First-principles data

We ran HSE06-D3//r2SCAN+rVV10 on atomic F adsorbed on α-cristobalite SiO2(101) with 4.9 Cl per nm² (coverage 0.61 per nm², reacted: on 1 Si, Cl came loose from the slab, and in the surface 1 Si-Cl bond opened) (remark: not checked against measurements; other products may be lower) and found that its reactive adsorption energy from the gas (negative if exothermic) is -2.12 eV.
We ran rev-vdW-DF2 on SiH2N(CH3)2* dissociation into N(CH3)2* and SiH2* on Mo(321) and found that its nitrogen-silicon distance in the activated complex (bond being broken) is 2.41 Å, its magnitude of the TS imaginary frequency with the slab atoms held fixed is 187 1/cm, its Bader charge on the adsorbate in the transition state (net) is -0.73 e and its ΔZPE‡ (forward) is -0.04 eV.
We ran DFT-r2SCAN on a W-on-In substitution in IGZO (InGaZnO4) [P2/m, monoclinic] (cation-ordered structure, In site coordinated by 6 O, average distance 2.19 Å, total magnetic moment 1 μB for q = +2 and 2 μB for q = +1) (remark: one charge would lose its carrier to a band; from an extrapolated curve; such values missed their lab check) and found that its reorganization energy in charge state +1, from the optimized geometry of charge state +2 is 0.74 eV and its mean number of phonons emitted (Huang–Rhys factor) on relaxing in charge state +1 from the charge +2 geometry is 16.
When the etch step (*Si)2(*SiH)SiH + H(g) → (*Si)(*SiH)SiH2 + *Si (H• breaking the Si-Si back bond; doped with P; P in place of a subsurface Si, two bonds from the site) on dimerized Si(100)-(2×1) with one terminal Si-H bond per dimer atom (simulation cell of 1.18 nm²) is calculated with r2SCAN+rVV10 (remark: this method missed its lab check on barriers; for very heavy doping, and the dopant's effect is uncertain by about 0.1 eV; no saddle was found; semilocal DFT tends to lower or remove radicals' barriers), the activation energy Ea referenced to the path's starting point is 0.00 eV.
We ran r2SCAN-D4//ωB97X-D3(BJ) on gaseous Rh(CNMe)⁺ (triplet, cation of: (methyl isocyanide)rhodium) (remark: the singlet is spin-contaminated, so the true gap is probably about twice this) and found that its triplet-to-singlet electronic energy change is 0.32 eV.
We ran ωB97M-V/SMD//B3LYP-D4 on the aqueous cleavage of the Si-O bond of Si(CH3)3-OSi(OH)3 (a cluster model of a silylated oxide or low-k film) by HF with H3O⁺ (3 further explicit waters, etchant at 1 mol/L, its parts already together, direct path with no adduct) (remark: this method missed its lab check) and found that its electronic energy of the pre-reaction complex with respect to the separated reactants is -45.7 kJ mol⁻¹, its electronic energy of the transition state relative to the separated reactants (Si-F forms, Si-O breaks and 3 H transfers) is 22.5 kJ/mol and its electronic energy of the product complex relative to the isolated reactants is -61.5 kJ mol⁻¹.
We ran ωB97M-V//ωB97X-D3(BJ) on the electron-capture-induced dissociation of vapor-phase S(OH) into OH and S⁻ (remark: not checked against measurements) and found that its thermochemical threshold Eth(0 K) is 1.25 eV.
We ran r2SCAN+rVV10 on the 180° DW on (100) in o-HfO2 (Pca21) (with the tetragonal pattern reversed and the polar layers in register, strained across the polar axis by +3% along a and 0% along b) and found that its mean Hf bond length inside a domain is 2.160 Å, its mean bond length of Hf at the wall is 2.168 Å and its avg. Hf bond length, DW migration TS is 2.158 Å.
When Ga2O3 [C2/m] (β-gallia-type structure, axes b < c < a, β = 104°, in compression along [100], other stresses relaxed) is calculated with RPBE (remark: not checked against measurements), the ideal compressive strength (first maximum of the true stress) is 11.0 GPa and the compressive engineering strain at peak stress is 10.8 %.
When the gas-phase reaction InCl2(dmp) → InCl2 + dmp (dmp: 3-dimethylaminopropyl) is calculated with a collision-limit estimate on r2SCAN-D4//PBE0-D3(BJ) (remark: not checked against measurements), the maximum possible log10 k∞ at 200 °C, k∞ in s⁻¹ is -13.8, the maximum possible log10 k∞ at 300 °C, k∞ in s⁻¹ is -7.7 and the maximum possible log10 k∞ at 400 °C, k∞ in s⁻¹ is -3.5.
We ran rev-vdW-DF2 on CH3* → CH2* + H* on CH3-precovered Ru(0001) (6.9 CH3/nm²) (in-plane cell area 1.02 nm²) and found that its carbon-hydrogen distance in the activated complex (bond being broken) is 1.72 Å, its magnitude of the TS imaginary frequency with the slab atoms held fixed is 720 1/cm, its Bader charge on the adsorbate in the transition state (net) is -0.40 e and its ΔZPE‡ (forward) is -0.12 eV.
When clean anatase TiO2(001) with adsorbed H2S (associative (non-dissociative) adsorption at 0.78 nm⁻²) is calculated with r2SCAN+rVV10 (remark: the real surface's reconstruction is left out; at best metastable, as a reacted form is lower in r2SCAN+rVV10; a bond of the surface opens), the surface deformation energy is 0.41 eV, the adsorbate deformation energy is 0.01 eV, the interaction energy between the deformed adsorbate and the deformed surface is -1.27 eV, the nonlocal correlation contribution to the adsorption energy (dispersion) is -0.11 eV, the change in zero-point vibrational energy on adsorption is 0.09 eV and the ω_max of the adsorbate (harmonic) is 2685 1/cm.
We ran a collision-limit estimate on ωB97M-V//PBE0-D3(BJ) with Lindemann falloff on the gas-phase reaction WOCl4 → WCl4 + O (remark: not checked against measurements; unsure, as CCSD(T) disagrees) and found that its upper bound on the rate constant as log10(k/s⁻¹), 300 °C, 100 Pa N2 is -33.0.
When an O atom (bonded to 1 In and 3 Zn; 2.82 Å from the defect) at interstitial H (charge +1; as a hydroxyl; nearest metals In at 2.6 Å, In at 2.7 Å, Zn at 2.7 Å, Zn at 2.8 Å and Zn at 3.0 Å) in amorphous In-Ga-Zn-O (In:Ga:Zn = 2:1:2) is calculated with DFT-r2SCAN (remark: such values missed their lab check; a learned potential made the glass), the ¹⁷O NMR quadrupolar coupling parameter C_Q is -3.15 MHz and the asymmetry parameter of the nuclear quadrupole interaction is 0.09.
When V_O defect in amorphous In-Zn oxide, In/Zn = 5/1 (averaged over sites, Fermi level at EC, chemical potential from ½O2) is calculated with HISS (remark: a learned potential made the glass; not checked against measurements; some of its traps are shallow in r2SCAN, and may ionise in a larger cell), the energy required to form the defect in charge state 0 is 3.67 eV.
When amorphous In-Ga-Zn-O (In:Ga:Zn = 2:2:1) (defect-free) is calculated with DFT-r2SCAN (remark: such values missed their lab check; a learned potential made the glass), the site- and sample-averaged magnitude of the quadrupolar coupling C_Q for ¹⁷O (8 quenched samples) is 3.97 MHz, the mean absolute ¹⁷O quadrupolar coupling constant C_Q (minimum of 8 quenched samples) is 3.70 MHz, the average absolute oxygen-17 quadrupole coupling constant C_Q (largest of 8 quenched samples) is 4.12 MHz, the scatter (1σ) of the mean size of the quadrupole coupling C_Q of ¹⁷O (over 8 quenched samples) is 0.15 MHz, the mean size of the quadrupole coupling C_Q of ⁶⁷Zn (mean over 8 quenched samples) is 20.3 MHz and the mean size of the quadrupole coupling C_Q of ⁶⁷Zn (lowest of 8 quenched samples) is 17.0 MHz.
We ran DFT-HSE06 on Al on C's site next to B on C's site in C [Fd-3m] (in its lowest form at each charge) and found that its relaxation volume in charge state -1 with the Fermi level at the valence band maximum is 11.4 Å3, its relaxation volume in charge state -1 with the Fermi level at the conduction band minimum is 10.5 Å3, its ∂E^f/∂ε_biax, (001) plane, tensile ε > 0, q = -1, EF = VBM is -589 meV/%, its strain derivative of the defect formation energy for uniaxial stress along [110] (tensile strain positive), charge state -1, EF at the VBM, minimum over defect orientations is -333 meV/% and its upper limit over orientations of the formation energy vs. tensile strain slope, uniaxial stress along [110], charge -1, Fermi energy at the valence band edge is -250 meV/%.
We ran DFT-r2SCAN on Si (Fd-3m) substitutionally doped with 1.5×10²¹ cm⁻³ Tl (3.12 at.%) (neutral dopants in a periodic supercell, undoped r2SCAN lattice parameters, without SOC) (remark: the same calculation in HSE06 missed its lab check) and found that its computed ΔEg (undoped host, same hole density, jellium background) is 0.032 eV, its m*_opt (undoped host + jellium, same hole concentration) is 0.396 m₀ and its unscreened plasma energy Ep of the host crystal with the same hole density compensated by jellium instead of dopant ions is 2.32 eV.
When the gas-phase reaction Mo(MeCp)(CO)2(NO) + Si(OH)4 → Mo(OSi(OH)3)(CO)2(NO) + MeCpH (second reactant: a molecular model of a silanol, in a model with no Si-H; surface modeled: silica; MeCpH: 1-methylcyclopentadiene) is calculated with r2SCAN-D4//ωB97X-D3(BJ) (remark: not checked against measurements; the new group bends back onto the metal, which a surface may not allow), the ΔHr(T = 298 K) is 98.4 kJ mol⁻¹.
When wurtzite AlN with Be on 12.5% of the cation sites and Zr on 12.5% of the cation sites (stress-free, one quasi-random Al36Be6Zr6N48 cell) is calculated with r2SCAN+rVV10 (remark: linear only in small strains), the √(C33^D/ρ) is 8.40 km s⁻¹.
We ran LAK on r2SCAN+rVV10 geometries on 2H-MoS2 (P63/mmc) with P on 1% of the S sites (3.7×10²⁰ cm⁻³) (bulk layered crystal, periodic array of neutral dopants, at the undoped r2SCAN+rVV10 lattice, no spin-orbit coupling) (remark: the same calculation in HSE06 missed its lab check) and found that its optical mass for E ∥ c in the rigid-band model of the undoped crystal at matched hole density is 0.886 m₀ and its conductivity effective mass perpendicular to c for the undoped host with rigid bands at the same hole concentration is 0.736 m₀.
We ran LAK on r2SCAN geometries on an In atom (bonded to 6 O at 2.11 to 2.32 Å) in amorphous In-Ga-Zn-O (In:Ga:Zn = 5:1:3) (quenched sample no. 3, free of defects) (remark: such values missed their lab check, which had only other elements; a learned potential made the glass) and found that its ¹¹⁵In nuclear quadrupole coupling constant (C_Q) is -165 MHz.
When the reaction GeH2* → Ge* + H2(g) (elimination from an adsorbed fragment; the group's H leaves with one of its own H atoms) bridging neighbouring atoms of two dimers in one row (Ge and Ge) on clean Ge(001)-(2×1) apart from the reaction site (A = 2.56 nm² per surface cell) is calculated with transition-state theory on rev-vdW-DF2//r2SCAN+rVV10 (remark: not checked against measurements; a higher saddle may lie on the way; other bonds change too; the surface rearranged as it relaxed), the log10 of the rate constant in s⁻¹ at 300 °C is 3.6, the log10 of the rate constant in s⁻¹ at 400 °C is 5.1 and the log10 of the rate constant in s⁻¹ at 500 °C is 6.1.
When TiCl4* + AlCl3* -> AlCl4* + TiCl3* on γ-TiAl(110) with Al termination is calculated with harmonic transition-state theory on optB88-vdW//rev-vdW-DF2 (remark: the same calculation in rev-vdW-DF2 missed its lab check on barriers; close to its periodic image, so may depend on the cell's size), the log10 of the forward rate constant in s⁻¹ at 200 °C, per site at unit coverages is 2.5, the log10 of the forward rate constant in s⁻¹ at 300 °C, per site at unit coverages is 4.2, the log10 of the forward rate constant in s⁻¹ at 400 °C, per site at unit coverages is 5.5 and the 300 °C reverse rate constant per site at unit coverages, log10(k/s⁻¹) is 10.2.
We ran PBEsol + a Boltzmann size-effect model on L12 ScGa3 [Pm-3m] (averaged over orientations, single crystal with fully diffuse surfaces) (remark: not checked against measurements; its bulk resistivity comes from a calculation that missed its lab check) and found that its film resistivity ρ at t = 5 nm, T = 295 K is 20.8 micro-ohm cm, its film resistivity ρ at t = 10 nm, T = 295 K is 16.4 micro-ohm cm, its film resistivity ρ at t = 20 nm, T = 295 K is 14.0 micro-ohm cm and its film resistivity ρ at t = 50 nm, T = 295 K is 12.7 micro-ohm cm.
We ran RPBE//r2SCAN+rVV10 on the etch step *GeF2 + HCl(g) → *GeF2-Cl + H (on 1 O) (HCl splitting its H-Cl bond) on fluorinated rutile GeO2(110), with 5.6 terminal F and 5.6 bridging F per nm² (at a site with one Ge that starts bonded to O at 1.84, O at 1.84, O at 1.86, O at 1.86, F at 1.92 and F at 1.92 Å, 1.07 nm² cell) (remark: not checked against measurements; other bonds change too; sensitive to the slab's thickness; the product isn't quite the equation's) and found that its reaction energy from separated reactants to product is 2.83 eV.
We ran ωB97M-V//ωB97X-D3(BJ) on gaseous GeBr⁻ (triplet, anion of: bromogermylidyne radical) (remark: the singlet is spin-contaminated, so the true gap is probably about twice this) and found that its triplet-to-singlet electronic energy change is 0.23 eV.
When the F-43m SiGe host with nitrogen incorporated at 3.12% of the silicon lattice positions (7.3×10²⁰ cm⁻³) (ordered alloy phase, periodic dopants in the neutral charge state, undoped r2SCAN lattice vectors, spin-orbit effects omitted) is calculated with LAK on r2SCAN geometries (remark: not checked against measurements), the computed Δ(EC − EV) on doping for the host-like band edges is 0.074 eV.
When gaseous MoCpH(CO)⁺ (doublet, cation of: carbonyl(cyclopentadienyl)hydridomolybdenum) is calculated with ωB97X-D3(BJ), the spin population (Hirshfeld) of the terminal hydrogen attached to the central molybdenum is 0.00 and the Hirshfeld ρs(CO ligand) is 0.12.
We ran r2SCAN-D4//ωB97X-D3(BJ) on I⁻ formation via the gas-phase ion-pair process AgI + e → I⁻ + Ag⁺ + e (remark: not checked against measurements) and found that its thermochemical threshold Eth(0 K) is 7.21 eV.
We ran DFT-r2SCAN on an O atom (bonded to 3 In and 1 Zn; 3.78 Å from the defect) at an O vacancy holding two H (charge +2; as one H on metal and a hydroxyl; the missing O was bonded to 2 In and 1 Ga; nearest metals Ga at 1.8 Å, In at 2.2 Å, In at 2.4 Å, Ga at 3.4 Å and Zn at 3.5 Å) in amorphous In-Ga-Zn oxide (In:Ga:Zn = 3:1:2) (remark: not checked against measurements; a learned potential made the glass; without the cell's charged background, about 0.2 eV higher per unit of positive charge; with the core hole its sign may differ) and found that its O 1s BE shift (initial state only) vs. mean O BE of the defect-free film is 0.38 eV and its defect-induced initial-state shift in the O 1s binding energy of the same atom is 0.00 eV.
We ran HSE06-D3(BJ)//r2SCAN+rVV10 on the reaction [C2H5O]* + Hf(NMe2)4 → NMe2* + [C2H5O]Hf(NMe2)3 (Hf(NMe2)4 = tetrakis(dimethylamido)hafnium) at a full inhibitor layer of ethanol (bound by EtOH + OH* → C2H5O* + H2O; 5.4 per nm²), less one molecule per cell, on a-Al2O3 with a surface OH coverage of 7.2 per nm² (A = 1.11 nm² per cell) (remark: not checked against measurements; one patch of a glass that a learned potential made; the separated products may be too high; the slab has a lower form) and found that its ΔE_rxn (separated reactants → separated products) is -0.09 eV.